{"formula": "monoclinic ordered PbGe0.25Sn0.75", "sg": "P2, No. 3", "case": "-1% strain applied along the [001] axis", "xc": "LDA", "density of states within about 0.2 eV of the Fermi energy [states/eV per atom]": 0.121, "elastic strain energy [meV/atom]": 0.381, "uniaxial stress σ (positive in tension) [GPa]": -0.370}